compound & symmetry & functional & remark & magnetic moment [μB/atom] \\
\hline
RbBi$_2$F$_7$ & Cmm2 & HSE06 & - & 0.00 \\
MnCoBe$_2$ & Fm-3m & r2SCAN & - & 0.84 \\
Y11Ni6Cd2 & Cm & r2SCAN & - & 0.00 \\
MnNiBi & P4/nmm & r2SCAN & - & 1.48 \\
RbMn$_2$Zn$_2$As$_3$ & Pmna & r²SCAN+rVV10 & - & 0.00 \\
half-Heusler ErPtSb & - & r2SCAN & 4f moments left out & 0.00 \\
RuOsB$_2$ & Imm2 & r2SCAN & - & 0.00 \\
Sr2IrSi5 & Amm2 & PBE & - & 0.00 \\
LuAsS & I4/mmm & r2SCAN & - & 0.00 \\
Co$_7$O$_8$ & I-4m2 & r²SCAN+U & - & 0.47 \\
SrBe2P2 & I4/mmm & r²SCAN+rVV10 & - & 0.00 \\
CsRb3HgAs2 & P-3m1 & r²SCAN+rVV10 & - & 0.00 \\